Zn2SiS2 [P3m1] / r²SCAN / heat of formation: -0.73 eV per atom